Computed values

Sc2RhZn (space group Pmma); r²SCAN; compression modulus 108 GPa
Zr₃CoNiRhAl₃ (space group P6̄); r²SCAN; compression modulus 148 GPa